* ordered CrSeCl0.5I0.5 (space group Pmm2), bromine on the iodine site (BrI), 1 out of 4: DFT (LDA) total magnetic moment per cell 24 Bohr magnetons, largest atomic spin magnetic moment 2.989 Bohr magnetons
* Br2 Cl2 Mn1 (space group P-1), bismuth on the manganese site (BiMn), 1 out of 6: rVV10 total magnetic moment per cell 14 Bohr magnetons, largest atomic spin magnetic moment 2.745 Bohr magnetons